Task: estimate the rev-vdW-DF2 result for Ru2CoNi3Al6 in P3m1.
Answer: density of states within about 0.4 eV of the Fermi level 0.496 states/eV per atom

Task: estimate the HSE result for Mg3IrZn8 in Cm.
Answer: density of states within about 0.4 eV of the Fermi level 0.179 states/eV per atom

Task: estimate the HSE12s result for a neutral vacant O site in Li3BaNb4O12 in Im-3 (40-atom cell).
Answer: density of states within about 0.4 eV of the Fermi level 0.153 states/eV per atom

Task: estimate the HSE result for a Ca atom occupying a Ta lattice site in C15 TaV2 in Fd-3m (1 in 8).
Answer: density of states within about 0.4 eV of the Fermi level 0.843 states/eV per atom

Q: What does GAM give for an I atom occupying a Se lattice site (site 1 of 2) in Pd5Se4 in P2_1/c (1 in 16)?
A: The density of states within about 0.4 eV of the Fermi level is 0.491 states/eV per atom.

Task: estimate the GGA-PBEsol result for CaAcOsO6 in P312.
Answer: density of states within about 0.4 eV of the Fermi level 0.539 states/eV per atom, spin polarisation near the Fermi level 35.39 % and largest spin moment on one atom 0.443 μB

Task: estimate the mBEEF result for a Sb atom occupying a Ni lattice site in V3Ni in Pm-3n (1 in 8).
Answer: density of states within about 0.4 eV of the Fermi level 1.220 states/eV per atom

Q: What does r2SCAN+SOC give for V2NbTa2C5 in R3m?
A: The density of states within about 0.4 eV of the Fermi level is 0.433 states/eV per atom.

Task: estimate the rev-vdW-DF2 result for a Sb atom occupying a Sn lattice site (site 3 of 5) in Sn5Ge9 in Imm2 (1 in 10).
Answer: density of states within about 0.4 eV of the Fermi level 0.180 states/eV per atom

Task: estimate the LDA result for Ru2TaNbC3 in P-1.
Answer: density of states within about 0.4 eV of the Fermi level 0.408 states/eV per atom

Task: estimate the r²SCAN result for a Ga atom occupying a Co lattice site (site 2 of 2) in RhCo2Ni3Al6 in Amm2 (1 in 4).
Answer: density of states within about 0.4 eV of the Fermi level 0.364 states/eV per atom, spin polarisation near the Fermi level -9.27 %, net spin moment of the cell 3.198 μB and largest spin moment on one atom 1.116 μB

Task: estimate the HSE result for IrRh6Zn in P4/mmm.
Answer: density of states within about 0.4 eV of the Fermi level 0.609 states/eV per atom

Q: What does r2SCAN+SOC give for a S atom occupying a Se lattice site (5-fold site) in CaY6Se8 in Fm-3m (6.25% S) (remark: doubtful)?
A: The density of states within about 0.4 eV of the Fermi level is 0.325 states/eV per atom.

Task: estimate the r2SCAN+SOC result for a neutral vacant Au site in Ca2Au3Zn6 in P31m (33-atom cell).
Answer: density of states within about 0.4 eV of the Fermi level 0.403 states/eV per atom

Q: What does MS-PBEl give for a Zn atom occupying a Cu lattice site (3-fold site) in TiCu3O4 in Cm (1 in 9) (remark: doubtful: the average over energy may be far from the value at the Fermi level itself, and can even change the other way)?
A: The density of states within about 0.4 eV of the Fermi level is 0.322 states/eV per atom.

Q: What does SCAN+rVV10 give for a neutral vacant Si site (site 1 of 3) in Ca2RhPt3Si4 in P-4m2 (40-atom cell)?
A: The density of states within about 0.4 eV of the Fermi level is 0.399 states/eV per atom.